Calculated properties

At the transition-state theory on rev-vdW-DF2//r2SCAN+rVV10 level, the reaction O-H* + Hf(NMe2)4 → O-Hf(NMe2)3* + HNMe2 (Hf(NMe2)4 = tetrakis(dimethylamido)hafnium) at a full inhibitor layer of pivalic acid (bound by tBuCOOH + OH* → C5H9O2* + H2O; 2.8 per nm²), less one molecule per cell, on non-crystalline SiO2 with 4.1 surface OH groups per square nanometer (1.45 nm² surface unit cell, gas-phase pressure of 10 Pa) (remark: not checked against measurements; one patch of a glass that a learned potential made; the slab has a lower form; with estimated vibrations) shows a −k_B d ln k_des/d(1/T) of the gaseous product at 250 °C of 0.50 eV and a log10 of the first-order rate constant for desorption of the gaseous product in s⁻¹ at 250 °C of 12.1.
At the transition-state theory on ωB97M-V//r2SCAN+rVV10 level, the reaction O-H* + Hf(OtBu)4 → O-Hf(OtBu)3* + tBuOH (Hf(OtBu)4 = tetrakis(tert-butoxo)hafnium) on amorphous Al2O3 with 7.2 OH per nm² (2.22 nm² cell, gas at 10 Pa) (remark: not checked against measurements; one patch of a glass that a learned potential made; other bonds change too; the slab has a lower form) shows a −k_B d ln k_des/d(1/T) of the gaseous product at 250 °C of 0.73 eV and a log10 of the first-order rate constant for desorption of the gaseous product in s⁻¹ at 250 °C of 12.1.
At the transition-state theory on r2SCAN+rVV10 level, the reaction N-H* + WF6 → N-WF5* + HF on amorphous Si3N4 with 4.3 NH2 and 4.3 NH per nm² (1.16 nm² cell, gas at 10 Pa) (remark: not checked against measurements; its edge-sharing tetrahedra may be unusually reactive; one patch of a glass that a learned potential made; the slab has a lower form) shows a −k_B d ln k_des/d(1/T) of the gaseous product at 250 °C of 0.27 eV, a log10 of the pre-exponential factor for product desorption in s⁻¹ at 250 °C of 15.4 and a log10 of the first-order rate constant for desorption of the gaseous product in s⁻¹ at 250 °C of 12.9.
According to transition-state theory on optB88-vdW//r2SCAN+rVV10, the reaction C4H10O3P* + H* → BuPO3H2 at a full inhibitor layer of butylphosphonic acid (bound by BuPO3H2 + OH* → PC4H10O3* + H2O; 3.3 per nm²) on amorphous HfO2 with 6.7 OH per nm² (1.19 nm² cell) (remark: r2SCAN+rVV10 missed its lab check on layers' densities and losses; one patch of a glass that a learned potential made; other bonds change too; with estimated vibrations) has a −k_B d ln k_des/d(1/T) of the gaseous product at 250 °C of 3.18 eV and a log10 of the first-order rate constant for desorption of the gaseous product in s⁻¹ at 250 °C of -9.7.